At the r2SCAN meta-GGA level, an In atom (bonded to 5 O; 2.54 Å from the defect) at interstitial H (charge -1; as a hydroxyl; nearest metals Zn at 2.3 Å, In at 2.5 Å, In at 2.6 Å, In at 3.0 Å and Ga at 3.5 Å) in low-density non-crystalline InGaZnO4 (mass density 5.53 g/cm³) (remark: such values missed their lab check, which had only other elements; a learned potential made the glass; metals trap two of the electrons, and in HSE06 such forms are almost never as stable as charge +1; includes a lasting rearrangement of the glass) shows a nuclear quadrupole interaction constant C_Q(¹¹⁵In) of 211 MHz and a quadrupolar asymmetry of 0.79.